1. SiO2, O primary knock-on atom (PKA), α-quartz structure, PKA coordinated by 2 Si, 180-atom supercell, T = 0 K, recoil directed toward a bonded neighbor ~3° off that bond axis, 3° from the direction to a bonded atom and 71° from the c axis, impact parameter 0.1 Å to the Si atom 1.6 Å ahead, single trajectory at a PKA energy of 51.4 eV: r2SCAN molecular dynamics (remark: the pseudopotentials are a few % off in the closest collision) recoil atom kinetic energy after 2.72 fs 25.24 eV, recoil atom kinetic energy after 3.69 fs 5.83 eV, recoil atom kinetic energy after 5.55 fs 3.71 eV, recoil atom kinetic energy after 8.31 fs 7.67 eV, recoil atom kinetic energy after 12.57 fs 9.21 eV, recoil atom kinetic energy after 18.77 fs 4.13 eV
2. AlN (P6_3mc), Al primary knock-on atom (PKA), wz structure, 4 N nearest neighbours, 192 atoms at 0 K, kick direction [-0.52 1 -0.48 0.13], angular offset 41° from a neighbour bond, impact parameter 0.4 Å relative to the Al atom 3.1 Å along the path, one simulation with 61.6 eV kinetic energy given to the PKA: r2SCAN molecular dynamics recoil atom kinetic energy after 3.22 fs 56.46 eV, recoil atom kinetic energy after 4.86 fs 50.89 eV, recoil atom kinetic energy after 7.16 fs 44.01 eV, recoil atom kinetic energy after 10.94 fs 29.31 eV, recoil atom kinetic energy after 16.42 fs 14.93 eV, recoil atom kinetic energy after 24.14 fs 8.14 eV
3. GaN (P6_3mc), Ga primary knock-on atom (PKA), one trajectory in a 192-atom wurtzite supercell at 0 K, primary knock-on atom bound to 4 N and given 74 eV of kinetic energy, impulse approx. 3° from [11-20] and 33° from aiming at a bonded neighbour, launch line offset 0.2 Å from the Ga atom 3.2 Å ahead: r2SCAN molecular dynamics (remark: the pseudopotentials are a few % off in the closest collision) recoil atom kinetic energy after 5.51 fs 65.95 eV, recoil atom kinetic energy after 7.94 fs 58.43 eV, recoil atom kinetic energy after 11.37 fs 48.97 eV, recoil atom kinetic energy after 17.04 fs 21.61 eV, recoil atom kinetic energy after 25.77 fs 3.94 eV, recoil atom kinetic energy after 38.92 fs 2.72 eV
4. BN (F-43m), N primary knock-on atom (PKA), PKA coordinated by 4 B, 184-atom supercell, 0 K, recoil about 3° off [110] and 33° from the direction to a bonded neighbor, impact parameter 0.1 Å with the N atom 2.5 Å ahead, single trajectory, PKA energy 29.7 eV: r2SCAN molecular dynamics recoil atom kinetic energy after 26.81 fs 1.21 eV, recoil atom kinetic energy after 38.47 fs 0.04 eV, recoil atom kinetic energy after 57.71 fs 0.41 eV, recoil atom kinetic energy after 86.52 fs 0.05 eV, recoil atom kinetic energy after 131.61 fs 0.19 eV
5. GaP (F-43m), Ga primary knock-on atom (PKA), single 27.1 eV recoil along [-1 0.15 0.55] in a 144-atom cell at 0 K, 4-fold P coordination, launched 46° from the vector to a bonded neighbour, initial line of flight passing 1.1 Å from the P atom 4.4 Å ahead: r2SCAN molecular dynamics recoil atom kinetic energy after 654.74 fs 0.05 eV, recoil atom kinetic energy after 978.23 fs 0.10 eV
6. InGaZnO4, recoiling O atom, layered, Ga/Zn-ordered structure, axes b < a < c, bonded to 2 Ga and 2 Zn, 182-atom cell at 0 K, kicked about 3° off [010], 33° from pointing at a bonded neighbour, on a line that passes 0.2 Å from the O atom 3.3 Å ahead, one trajectory after a recoil of 17.2 eV: r2SCAN molecular dynamics (remark: may be off, as a trajectory didn't conserve energy well) recoil atom kinetic energy after 314.51 fs 0.00 eV, recoil atom kinetic energy after 468.26 fs 0.00 eV
7. MoS2, Mo primary knock-on atom (PKA), 2H, struck atom bonded to 6 S, 150-atom supercell, T = 0 K, r2SCAN+rVV10 lattice, kick direction near 3° off [10-10], 65° from pointing at a bonded neighbour, straight-line path 1.4 Å from the Mo atom 2.8 Å in front, one run after a 51.4 eV kick: r2SCAN molecular dynamics recoil atom kinetic energy after 69.03 fs 0.88 eV, recoil atom kinetic energy after 103.77 fs 0.04 eV, recoil atom kinetic energy after 150.85 fs 0.83 eV, recoil atom kinetic energy after 228.98 fs 4.39 eV, recoil atom kinetic energy after 340.24 fs 0.19 eV, recoil atom kinetic energy after 509.25 fs 0.29 eV
8. InGaAs2, recoiling As atom, CuAu-ordered zinc blende structure, bonded to 2 Ga and 2 In, 144-atom cell at 0 K, kicked along [-1 0.25 0.08], 41° from pointing at a bonded neighbour, on a line that passes 1.6 Å from the Ga atom 1.9 Å ahead, one trajectory after a recoil of 17.2 eV: r2SCAN molecular dynamics recoil atom kinetic energy after 677.07 fs 0.04 eV